Computed values

Within MACE-MPA-0 (machine-learned potential), a (100) slab of orthorhombic InAl2P3 (#36) (film 12.0 angstroms in thickness) is found to have a specific surface energy of 0.73 J/m². Within GGA-PBE, a (100) slab of E-phase TiNiSi (film 9.2 angstroms in thickness) is found to have a specific surface energy of 2.66 J/m². Within GGA-PBE, a (11-20) slab of delta-tungsten mononitride (film 7.2 angstroms in thickness) is found to have a specific surface energy of 1.80 J/m². The (001) surface of TiO2(B) (C2/m) (12.5 Å film) was studied in GGA-PBEsol, where its specific surface energy equals 0.55 J/m². In the lab, TiO2 (rutile, P42/mnm) shows a mean surface energy of 2.2 J/m² (calorimetry).